## As₃Cu₄N₅P₄ [P1, no. 1]
PBEsol results
remark: doubtful: the gap is so narrow that the bands may be inverted
CBM effective mass: 0.32 mₑ

## HfKTe₂ [R3m, no. 160]
TPSS results
near-Fermi-level density of states (DOS, window half-width ≈ 0.4 eV): 0.473 states/eV per atom